Calculated properties

When the Mg–Si complex (Mg$_{Si}$–Si$_{C}$) in 4H-SiC (space group P6$_{3}$mc, #186) (4H polytype, charge +3, spin 1/2, on the quasi-cubic site of C and the quasi-cubic site of Si, about Cs symmetry) is calculated with PBEsol on HSE06 geometries, the sum of C atomic spin populations is 0.30 electrons, the sum of Mg atomic spin populations is 0.12 electrons and the sum of Si atomic spin populations is 0.58 electrons.